Computed values

According to PBE0-D3(BJ), gaseous Sb(NEtMe)3 has a shortest Sb-N distance, centre to ligand of 2.021 Å, a longest center-to-ligand Sb-N distance of 2.042 Å, an intrinsic atomic orbital charge on the central Sb of 1.10 e and a QTAIM atomic charge q(Sb) at the central atom of 1.61 e.